DFT results

formula; case; functional; remark; A_iso(¹²¹Sb) [MHz]; anisotropic ¹²¹Sb hyperfine constant b (A∥ = a + 2b) [MHz]
alpha-Al2O3; Sb_Al center, charge -1, spin 1/2, about C3 symmetry, nucleus: Sb with 3 O at 2.08 Å, part of the defect and with the most spin; HSE; the isotropic part lacks core polarization; -422; 674